Simulation summary

The reaction SiH4(g) → SiH3* + H* (dissociative adsorption; SiH3 goes to the Si rest atom and H to the Si adatom) at an adatom and the nearest rest atom (bare Si and bare Si) on clean silicon (111) surface with a 2×2 array of adatoms (1.54 nm² slab cell) was studied in HSE06-D3(BJ)//r2SCAN+rVV10 (remark: not checked against measurements), where its adsorption energy prior to reaction, negative for binding equals -0.37 eV and its reaction energy with the separated reactants as the zero of energy, to the product equals -2.13 eV. Within r2SCAN+rVV10, the reaction AsH3(g) → AsH2* + H* (dissociative adsorption) at the two atoms of one dimer (bare Si and bare Si) on adsorbate-free Si(001)-2×1 with one Ga atom on the nearest crystallographically similar top site not bonded to the site (2.36 nm² slab cell) (remark: not checked against measurements) is found to have an adsorption energy prior to reaction, negative for binding of -0.88 eV and a reaction energy with the separated reactants as the zero of energy, to the product of -2.51 eV.